the bond-breaking step MoOF3* → MoOF2* + F* on oxygen-precovered molybdenum (110), 10.7 O nm⁻² (surface cell area 1.12 nm²) was studied in rev-vdW-DF2 (remark: the layer has a lower arrangement that the search missed; the layer rearranges into a higher form than its reference, and a lower one may exist), where its length of the breaking Mo-F bond in the transition state equals 2.57 Å, its absolute value of the transition-state imaginary frequency, frozen slab equals 164 cm⁻¹, its Bader charge on the adsorbate in the transition state (net) equals -1.33 e and its change in forward activation energy on including zero-point energy equals -0.01 eV.